First-principles data

Compound, Case, Functional, Remark, Result
a-InGaZnO (In:Ga:Zn = 3:1:2), "O atom (bonded to 1 In and 3 Zn; to 1 In and 2 Zn without the defect; 3.33 Å from the defect) at interstitial H (charge -1; as a hydroxyl; nearest metals Zn at 2.5 Å, Ga at 2.6 Å, Zn at 2.6 Å, Zn at 2.6 Å and In at 2.7 Å)", DFT (r2SCAN), "such values missed their lab check; a learned potential made the glass; it may ionize in a larger cell; metals trap two of the electrons, and in HSE06 such forms are almost never as stable as charge +1; includes a lasting rearrangement of the glass; the sign means little, as η is near 1", quadrupole coupling C_Q of ¹⁷O -1.99 MHz; field-gradient asymmetry η 0.90
low-density non-crystalline InGaZnO4 (mass density 5.24 g/cm³), "O atom (bonded to 2 In, 1 Ga and 1 Zn; 3.66 Å from the defect) at an O vacancy (charge +2; the missing O was bonded to 2 In and 1 Ga; nearest metals In at 2.4 Å, Ga at 2.5 Å, In at 2.6 Å, Ga at 3.2 Å and In at 3.4 Å)", DFT (r2SCAN), such values missed their lab check; a learned potential made the glass, quadrupole coupling C_Q of ¹⁷O -4.24 MHz; field-gradient asymmetry η 0.50
a-InGaZnO (In:Ga:Zn = 5:1:6), "O atom (bonded to 1 In and 3 Zn at 1.98 to 2.15 Å), non-defective cell, melt-quench realization 2", r²SCAN with semicore states, such values missed their lab check; a learned potential made the glass, quadrupole coupling C_Q of ¹⁷O 1.03 MHz
a-InGaZnO (In:Ga:Zn = 2:2:1), "O atom (bonded to 1 Ga and 2 Zn; 3.37 Å from the defect) at interstitial H (charge -1; as H on metal; nearest metals Ga at 1.7 Å, Zn at 1.8 Å, Zn at 2.7 Å, Ga at 3.0 Å and Ga at 3.1 Å)", DFT (r2SCAN), such values missed their lab check; a learned potential made the glass; usually not the lowest form at this charge, quadrupole coupling C_Q of ¹⁷O 3.36 MHz; field-gradient asymmetry η 0.31